First-principles data

We ran HSE06-D3(BJ)//r²SCAN+rVV10 on the etch step (*Si)SiH2(OH) + HCl(g) → *SiH + SiH2Cl(OH)(g) (HCl breaking the last Si-Si back bond) on Si(111), with one H on each top Si atom (1.15 nm² cell) (remark: not checked against measurements) and found that its energy change on adsorption of the intact reactant (negative if bound) is -0.34 eV, its energy of the separated products relative to the separated reactants is -0.61 eV, its reaction energy ΔE_r (free reactants to adsorbed products, desorption excluded) is -0.92 eV and its energy required to desorb the volatile reaction product is 0.31 eV.
We ran HSE06-D3(BJ)//r²SCAN+rVV10 on the etch step (*O)2SiF2 + COF2(g) → (*O)SiF3 + *OCOF (COF2 breaking the Si-O back bond) on (0001)-oriented α-quartz (SiO2) with 9.7 × 10¹⁴ geminal surface hydroxyls per cm² (computational cell spanning 1.44 nm² in the surface plane) (remark: not checked against measurements) and found that its energy change on adsorption of the intact reactant (negative if bound) is -0.37 eV and its energy of reaction (infinitely separated reactants to product) is 0.83 eV.
We ran ωB97M-V//r²SCAN+rVV10 on the reaction GeH4(g) + Cl* → H* + GeH3Cl(g) (exchange with a surface group; the two bonds swap partners) at a surface Si atom on Cl-terminated Si(001)-(2×1) with one subsurface Ge atom directly below the reaction site (cell cross-section 2.36 nm² parallel to the surface) (remark: not checked against measurements) and found that its energy of adsorption before reaction, with negative values for bound states is -0.14 eV, its overall reaction energy, from separated reactants to separated products is 0.25 eV, its E(adsorbed products) − E(separated reactants), before desorption is 0.09 eV and its energy cost of desorbing the gaseous product from the surface is 0.16 eV.